Calculations on the gas-phase ligand exchange Rh(Me-amd)(CO)2 + SiH2Cl2 → RhCl(CO)2 + SiH2ClN(C(CH3)(NCH3))(CH3) (Me-amd: N,N'-dimethylacetamidinate) with transition-state theory with Eckart tunneling on PW6B95-D3(BJ)//ωB97X-D3(BJ) (remark: not checked against measurements; a lower saddle may exist) yield a common logarithm of the high-pressure limiting rate coefficient in cm³ molecule⁻¹ s⁻¹ at 100 °C of -20.1, a common logarithm of the high-pressure limiting rate coefficient in cm³ molecule⁻¹ s⁻¹ at 200 °C of -19.3, a common logarithm of the high-pressure limiting rate coefficient in cm³ molecule⁻¹ s⁻¹ at 300 °C of -18.7 and a common logarithm of the high-pressure limiting rate coefficient in cm³ molecule⁻¹ s⁻¹ at 400 °C of -18.3. Calculations on the gas-phase ligand exchange SiHCl(CH3)2 + SiH4 → SiH2ClCH3 + SiH3CH3 with transition-state theory with Eckart tunneling on CCSD(T)//ωB97X-D3(BJ) (remark: not checked against measurements) yield a common logarithm of the high-pressure limiting rate coefficient in cm³ molecule⁻¹ s⁻¹ at 100 °C of -54.1, a common logarithm of the high-pressure limiting rate coefficient in cm³ molecule⁻¹ s⁻¹ at 200 °C of -45.6, a common logarithm of the high-pressure limiting rate coefficient in cm³ molecule⁻¹ s⁻¹ at 300 °C of -40.1 and a common logarithm of the high-pressure limiting rate coefficient in cm³ molecule⁻¹ s⁻¹ at 400 °C of -36.2. With transition-state theory with Eckart tunneling on r2SCAN-D4//ωB97X-D3(BJ), we obtain for the vapor-phase protolysis RuOF4 + HN(CH3)2 -> RuO(N(CH3)2)F3 + HF (remark: the same calculation in ωB97M-V missed its lab check on rates; overstated, as the saddle lies below the reactants) a common logarithm of the high-pressure limiting rate coefficient in cm³ molecule⁻¹ s⁻¹ at 100 °C of -9.4, a common logarithm of the high-pressure limiting rate coefficient in cm³ molecule⁻¹ s⁻¹ at 200 °C of -9.4, a common logarithm of the high-pressure limiting rate coefficient in cm³ molecule⁻¹ s⁻¹ at 300 °C of -9.4 and a common logarithm of the high-pressure limiting rate coefficient in cm³ molecule⁻¹ s⁻¹ at 400 °C of -9.7. With transition-state theory with Eckart tunneling on PBE0-D3(BJ)//ωB97X-D3(BJ) (ωB97X-V for some structures), we obtain for the gas-phase oxidative addition of CH3CH2I to MoBr4 to form Mo(C2H5)Br4I (remark: the same calculation in ωB97M-V missed its lab check on rates; spin-contaminated; needs a change of spin, so may be far slower; may be far slower at low pressure; a path in another spin may be far faster; backside and radical paths weren't searched) a log10 k_HPL (singlet pathway, T = 100 °C, k in cm³/molecule/s) of -36.0, a log10 k_HPL (singlet pathway, T = 200 °C, k in cm³/molecule/s) of -31.6, a log10 k_HPL (singlet pathway, T = 300 °C, k in cm³/molecule/s) of -28.6 and a log10 k_HPL (singlet pathway, T = 400 °C, k in cm³/molecule/s) of -26.5.